## Cu2 K1 Na1 Se1 Te1 (P3m1), 1/1 SL
TASK results
electron band mass: 0.18 m_0

## H1 Nb1 Se2 (R3m)
SCAN+rVV10 results
electron band mass: 0.60 m_0

## Ge4N4SO (Cm)
HSE06 results
electron band mass: 0.29 m_0

## Pb1 S2 Se1 Sn2 (Cmc2$_1$)
PBEsol results
electron band mass: 0.22 m_0

## TiS2 (I-42d)
PBEsol results
electron band mass: 1.28 m_0
experiment: TiS2 (C6, P-3m1): electron mass = 1.5 m_e (single crystal, 9e+20 carriers per cm³, 298 K, n-type, Ti-rich)

## Ge2 S1 Se3 Sn2 (Pm), 2/2 SL
rev-vdW-DF2 results
electron band mass: 0.28 m_0

## CsScO2 (R-3m)
r2SCAN results
electron band mass: 0.45 m_0

## α-cristobalite germanium dioxide (P4$_1$2$_1$2)
r2SCAN results
electron band mass: 0.44 m_0

## Cd1 Se6 Zn5 (R3)
PBEsol results
electron band mass: 0.09 m_0

## As2 Mg2 P1 Sb1 Sn2 (P1), 1/1 SL
SCAN results
electron band mass: 0.09 m_0

## ZrSiO4 (I41/amd)
PBEsol results
electron band mass: 3.08 m_0

## gallium(III) telluride (Ga$_2$Te$_3$) (I4$_1$md)
PBEsol results
electron band mass: 0.33 m_0
experiment: Ga2Te3 (α, cubic, F-43m): electron mass = 0.39 m_e